Simulation summary

Ti2P4S [P-6m2]; PW91; ΔE_f -0.18 eV atom⁻¹
tetragonal Mo₃Co [P4/mmm]; PBEsol; ΔE_f 0.17 eV atom⁻¹
SrAl2ZrO6 [R32]; PBEsol; ΔE_f -3.07 eV atom⁻¹
monoclinic Sn₃GeO₄ [Cm]; rVV10; ΔE_f -1.28 eV atom⁻¹
cubic MgLi₂Sn [Fm-3m]; PBE; ΔE_f -0.33 eV atom⁻¹
orthorhombic NaLiNb₂O₆ [Cmmm]; PBE; ΔE_f -2.48 eV atom⁻¹
orthorhombic NbWMo₂Se₈ [Imm2]; PET-OMAD-S (machine-learned potential) (remark: doubtful: it includes the strain energy of another functional's geometry); ΔE_f -0.73 eV atom⁻¹
hexagonal Sc₂V [P-6m2]; r2SCAN (remark: doubtful: it includes the strain energy of another functional's geometry); ΔE_f 0.20 eV atom⁻¹
rhombohedral MnFe₃ [R-3m]; PBEsol; ΔE_f 0.06 eV atom⁻¹
monoclinic CSi₂O₆ [C2]; AM05 (remark: doubtful: it includes the strain energy of another functional's geometry); ΔE_f -2.08 eV atom⁻¹
rhombohedral Sn₂Si₃Ge₅ [R3m]; PBEsol; ΔE_f 0.08 eV atom⁻¹
TaNb3N4 [P3m1]; MACE-MPA-0 (machine-learned potential); ΔE_f -0.79 eV atom⁻¹
ZrSeTe, isolated sheet; PW91; ΔE_f -1.03 eV atom⁻¹
TiSi3O8 [P3m1]; AM05; ΔE_f -2.78 eV atom⁻¹
WMo3SeTe7 [Pm]; optB88-vdW; ΔE_f -0.21 eV atom⁻¹
tetragonal Ag₆PAs [P4/mmm]; PBE; ΔE_f 0.12 eV atom⁻¹
hexagonal germanium carbide [P6₃/mmc]; PBE+D3(BJ); ΔE_f 0.85 eV atom⁻¹
hexagonal tungsten disilicide; PBE; ΔE_f -0.27 eV atom⁻¹; vs measured: WSi2 (I4/mmm): formation enthalpy -22.168 kcal/mol (298 K)
TaWMo [P3m1]; optB88-vdW; ΔE_f -0.10 eV atom⁻¹
rhombohedral Pb₄ZrO₆ [R-3c]; PBEsol; ΔE_f -1.60 eV atom⁻¹
tetragonal WTeO₆ [P4/mmm]; PBEsol; ΔE_f -1.45 eV atom⁻¹
trigonal HfMoC [P31m]; PBEsol; ΔE_f -0.51 eV atom⁻¹
hexagonal MoReTe₄ [P-6m2]; PBEsol (remark: doubtful: it includes the strain energy of another functional's geometry); ΔE_f 0.05 eV atom⁻¹
orthorhombic TiW₂CN₂ [Amm2]; PBEsol; ΔE_f -0.67 eV atom⁻¹
rhombohedral MgZn₄S₄Se [R3m]; PBEsol; ΔE_f -0.89 eV atom⁻¹
rhombohedral Na₆Cr₇O₁₄ [R-3]; PBE+U; ΔE_f -2.24 eV atom⁻¹
tetragonal PdMn [P4/mmm]; MACE-MPA-0 (machine-learned potential) (remark: not the ground state; doubtful: it relaxed to a cell whose proportions differ from the given one's by over 8%); ΔE_f -0.24 eV atom⁻¹
rhombohedral Zr₂CN [R-3m]; LDA (remark: doubtful: it includes the strain energy of another functional's geometry); ΔE_f -1.58 eV atom⁻¹
HgPbS2 [P-6m2]; rev-vdW-DF2; ΔE_f -0.16 eV atom⁻¹
AuAgO8Cl2 [R3m]; MACE-MPA-0+D3(BJ) (machine-learned potential); ΔE_f 0.06 eV atom⁻¹
orthorhombic Hf₃ZrO₈ [Pmm2]; PBEsol; ΔE_f -3.51 eV atom⁻¹
Mg3PdCo8 [P-4m2]; PBEsol; ΔE_f 0.01 eV atom⁻¹